1. clean (110) surface of GaAs, neutral Al atom on Ga's site, 1.35 nm² cell: RPBE//r²SCAN+rVV10 (remark: r2SCAN+rVV10 missed its lab check) surface segregation energy referenced to layer 6, negative if favored 0.25 eV, segregation energy from the sixth atomic layer to the second atomic layer, negative if favourable -0.02 eV, segregation energy from the 6th to the 3rd atomic layer, negative if favorable 0.00 eV, segregation energy from the sixth to the fourth atomic layer, negative if favourable 0.00 eV
2. hydrogen-terminated Si(110) surface, neutral Pb atom on Si's site, 1.25 nm² cell: RPBE//r²SCAN+rVV10 (remark: r2SCAN+rVV10 missed its lab check) surface segregation energy referenced to layer 6, negative if favored 0.06 eV, segregation energy from the sixth atomic layer to the second atomic layer, negative if favourable -0.16 eV, segregation energy from the 6th to the 3rd atomic layer, negative if favorable -0.04 eV, segregation energy from the sixth to the fourth atomic layer, negative if favourable -0.02 eV
3. clean (10-10) surface of GaN, neutral Be atom on Ga's site, 1.32 nm² cell: RPBE//r²SCAN+rVV10 (remark: r2SCAN+rVV10 missed its lab check; a carrier lies partly on the slab's underside; may include the trapping of the dopant's carrier) surface segregation energy referenced to layer 6, negative if favored -1.27 eV, segregation energy from the sixth atomic layer to the second atomic layer, negative if favourable -0.22 eV, segregation energy from the 6th to the 3rd atomic layer, negative if favorable -0.30 eV, segregation energy from the sixth to the fourth atomic layer, negative if favourable -0.03 eV
4. clean (110) surface of GaAs, neutral Sb atom on As's site, 1.35 nm² cell: RPBE//r²SCAN+rVV10 (remark: r2SCAN+rVV10 missed its lab check) surface segregation energy referenced to layer 6, negative if favored -0.41 eV, segregation energy from the sixth atomic layer to the second atomic layer, negative if favourable -0.08 eV, segregation energy from the 6th to the 3rd atomic layer, negative if favorable -0.10 eV, segregation energy from the sixth to the fourth atomic layer, negative if favourable -0.01 eV
5. clean (10-10) surface of AlN, neutral Be atom on Al's site, 1.23 nm² cell: r²SCAN+rVV10 (remark: this method missed its lab check; a carrier lies partly on the slab's underside; may include the trapping of the dopant's carrier) surface segregation energy referenced to layer 6, negative if favored -2.17 eV, segregation energy from the 6th to the 3rd atomic layer, negative if favorable -0.60 eV
6. chlorine-terminated Si(110) surface, neutral C atom on Si's site, 1.25 nm² cell: ωB97M-V//r²SCAN+rVV10 (remark: r2SCAN+rVV10 missed its lab check; includes the strain of a crowded layer) surface segregation energy referenced to layer 6, negative if favored -0.11 eV, segregation energy from the sixth atomic layer to the second atomic layer, negative if favourable -0.80 eV, segregation energy from the 6th to the 3rd atomic layer, negative if favorable -0.23 eV, segregation energy from the sixth to the fourth atomic layer, negative if favourable -0.09 eV
7. clean (10-10) surface of GaN, neutral B atom on Ga's site, 1.32 nm² cell: r²SCAN+rVV10 (remark: this method missed its lab check) surface segregation energy referenced to layer 6, negative if favored -1.85 eV, segregation energy from the sixth atomic layer to the second atomic layer, negative if favourable -0.57 eV, segregation energy from the 6th to the 3rd atomic layer, negative if favorable -0.07 eV, segregation energy from the sixth to the fourth atomic layer, negative if favourable -0.09 eV
8. clean (10-10) surface of AlN, neutral Zn atom on Al's site, 1.23 nm² cell: r²SCAN+rVV10 (remark: this method missed its lab check; a carrier lies partly on the slab's underside) surface segregation energy referenced to layer 6, negative if favored -1.60 eV, segregation energy from the sixth atomic layer to the second atomic layer, negative if favourable -0.05 eV, segregation energy from the 6th to the 3rd atomic layer, negative if favorable -0.38 eV, segregation energy from the sixth to the fourth atomic layer, negative if favourable -0.20 eV
9. clean (110) surface of AlAs, neutral Zn atom on Al's site, 1.36 nm² cell: r²SCAN+rVV10 (remark: this method missed its lab check; may include the trapping of the dopant's carrier) surface segregation energy referenced to layer 6, negative if favored -0.59 eV, segregation energy from the sixth atomic layer to the second atomic layer, negative if favourable -0.09 eV, segregation energy from the 6th to the 3rd atomic layer, negative if favorable -0.05 eV, segregation energy from the sixth to the fourth atomic layer, negative if favourable -0.01 eV
10. H-covered Ge(110), neutral B atom on Ge's site, 1.36 nm² cell: RPBE//r²SCAN+rVV10 (remark: r2SCAN+rVV10 missed its lab check) surface segregation energy referenced to layer 6, negative if favored -0.44 eV, segregation energy from the sixth atomic layer to the second atomic layer, negative if favourable -0.03 eV, segregation energy from the 6th to the 3rd atomic layer, negative if favorable 0.00 eV, segregation energy from the sixth to the fourth atomic layer, negative if favourable -0.01 eV, segregation energy from the sixth atomic layer to the top atomic layer, with that site's H gone to the gas as ½ H2 (negative if favourable) 0.35 eV
11. clean GaN(10-10) with its in-plane lattice constants changed by −3.0%, neutral Al atom on Ga's site, 1.24 nm² cell: rev-vdW-DF2//r²SCAN+rVV10 (remark: r2SCAN+rVV10 missed its lab check) surface segregation energy referenced to layer 6, negative if favored 0.40 eV, segregation energy from the sixth atomic layer to the second atomic layer, negative if favourable -0.05 eV, segregation energy from the 6th to the 3rd atomic layer, negative if favorable 0.03 eV, segregation energy from the sixth to the fourth atomic layer, negative if favourable 0.01 eV
12. clean GaN(10-10) with its in-plane lattice constants changed by −3.0%, neutral Si atom on Ga's site, 1.24 nm² cell: r²SCAN+rVV10 (remark: this method missed its lab check; includes a rearrangement of the surface; the reference has a trapped carrier, so it depends on that one's depth) surface segregation energy referenced to layer 6, negative if favored -0.22 eV, segregation energy from the sixth atomic layer to the second atomic layer, negative if favourable -1.27 eV, segregation energy from the 6th to the 3rd atomic layer, negative if favorable -0.31 eV, segregation energy from the sixth to the fourth atomic layer, negative if favourable -0.36 eV
13. clean (10-10) surface of GaN, neutral Mg atom on Ga's site, 1.32 nm² cell: HSE06-D3(BJ)//r²SCAN+rVV10 (remark: r2SCAN+rVV10 missed its lab check; a carrier lies partly on the slab's underside; may include the trapping of the dopant's carrier) surface segregation energy referenced to layer 6, negative if favored -1.58 eV, segregation energy from the sixth atomic layer to the second atomic layer, negative if favourable -0.35 eV, segregation energy from the 6th to the 3rd atomic layer, negative if favorable -0.58 eV, segregation energy from the sixth to the fourth atomic layer, negative if favourable -0.42 eV
14. clean (2×4)-reconstructed (001) surface of InP with mixed dimers, neutral Si atom on In's site, 2.77 nm² cell: r²SCAN+rVV10 (remark: this method missed its lab check) surface segregation energy referenced to layer 6, negative if favored -0.02 eV, segregation energy from the sixth atomic layer to the second atomic layer (a fourfold site next to one cation) (negative if favourable) -0.33 eV, segregation energy from the sixth atomic layer to the second atomic layer (a fourfold site next to two cations) (negative if favourable) -0.28 eV, segregation energy from the sixth atomic layer to the second atomic layer (a threefold site next to one cation) (negative if favourable) -0.08 eV, segregation energy from the sixth to the fourth atomic layer, negative if favourable -0.46 eV
15. clean (10-10) surface of GaN, neutral Sn atom on Ga's site, 1.32 nm² cell: RPBE//r²SCAN+rVV10 (remark: r2SCAN+rVV10 missed its lab check; the reference has a trapped carrier, so it depends on that one's depth) surface segregation energy referenced to layer 6, negative if favored -1.71 eV, segregation energy from the sixth atomic layer to the second atomic layer, negative if favourable -0.77 eV, segregation energy from the 6th to the 3rd atomic layer, negative if favorable -0.30 eV, segregation energy from the sixth to the fourth atomic layer, negative if favourable -0.26 eV
16. Cl-covered Ge(110), neutral P atom on Ge's site, 1.36 nm² cell: r²SCAN+rVV10 (remark: this method missed its lab check; includes the strain of a crowded layer) surface segregation energy referenced to layer 6, negative if favored -0.37 eV, segregation energy from the sixth atomic layer to the second atomic layer, negative if favourable -0.30 eV, segregation energy from the 6th to the 3rd atomic layer, negative if favorable -0.16 eV, segregation energy from the sixth to the fourth atomic layer, negative if favourable -0.02 eV, segregation energy from the sixth atomic layer to the top atomic layer, with that site's Cl gone to the gas as ½ Cl2 (negative if favourable) -0.18 eV
17. clean GaN(10-10), neutral In atom on Ga's site, 1.32 nm² cell: RPBE//r²SCAN+rVV10 (remark: r2SCAN+rVV10 missed its lab check) surface segregation energy referenced to layer 6, negative if favored -0.33 eV, segregation energy from the sixth atomic layer to the second atomic layer, negative if favourable -0.01 eV, segregation energy from the 6th to the 3rd atomic layer, negative if favorable -0.12 eV, segregation energy from the sixth to the fourth atomic layer, negative if favourable -0.01 eV
18. clean (110) surface of InP, neutral Zn atom on In's site, 1.47 nm² cell: r²SCAN+rVV10 (remark: this method missed its lab check; may include the trapping of the dopant's carrier) surface segregation energy referenced to layer 6, negative if favored -0.23 eV, segregation energy from the sixth atomic layer to the second atomic layer, negative if favourable -0.01 eV, segregation energy from the 6th to the 3rd atomic layer, negative if favorable -0.03 eV, segregation energy from the sixth to the fourth atomic layer, negative if favourable -0.02 eV
19. chlorine-terminated Si(110) surface, neutral Al atom on Si's site, 1.25 nm² cell: rev-vdW-DF2//r²SCAN+rVV10 (remark: r2SCAN+rVV10 missed its lab check; includes the strain of a crowded layer) surface segregation energy referenced to layer 6, negative if favored -0.55 eV, segregation energy from the sixth atomic layer to the second atomic layer, negative if favourable -0.02 eV, segregation energy from the 6th to the 3rd atomic layer, negative if favorable -0.08 eV, segregation energy from the sixth to the fourth atomic layer, negative if favourable -0.07 eV, segregation energy from the sixth atomic layer to the top atomic layer, with that site's Cl gone to the gas as ½ Cl2 (negative if favourable) 1.03 eV
20. chlorine-terminated Si(110) surface, neutral Sb atom on Si's site, 1.25 nm² cell: rev-vdW-DF2//r²SCAN+rVV10 (remark: r2SCAN+rVV10 missed its lab check; includes the strain of a crowded layer) surface segregation energy referenced to layer 6, negative if favored -0.11 eV, segregation energy from the sixth atomic layer to the second atomic layer, negative if favourable 0.04 eV, segregation energy from the 6th to the 3rd atomic layer, negative if favorable -0.02 eV, segregation energy from the sixth to the fourth atomic layer, negative if favourable -0.05 eV, segregation energy from the sixth atomic layer to the top atomic layer, with that site's Cl gone to the gas as ½ Cl2 (negative if favourable) 0.05 eV
21. chlorine-terminated Si(110) surface, neutral Ge atom on Si's site, 1.25 nm² cell: r²SCAN+rVV10 (remark: this method missed its lab check; includes the strain of a crowded layer) surface segregation energy referenced to layer 6, negative if favored 0.35 eV, segregation energy from the sixth atomic layer to the second atomic layer, negative if favourable -0.02 eV, segregation energy from the 6th to the 3rd atomic layer, negative if favorable 0.01 eV, segregation energy from the sixth to the fourth atomic layer, negative if favourable 0.00 eV